First-principles data

compound & system & functional & remark & shortest distance from the molecule's Cl to the surface's Hf [Å] & shortest distance from the molecule's Hf to the surface's O [Å] & height of the precursor's Hf above the undisturbed layer's top heavy atom [Å] & net Bader charge of the adsorbed molecule [e] \\
\hline
amorphous HfO2 with 6.7×10¹⁴ OH/cm² & HfCl4 adsorbed on a full inhibitor layer of ethanethiol (bound by EtSH + OH* → C2H5S* + H2O; 3.3 per nm²), less one molecule per cell,, 1.19 nm² of surface per supercell & r²SCAN+rVV10 & one patch of a glass that a learned potential made & 2.78 & 2.11 & -2.4 & -0.13 \\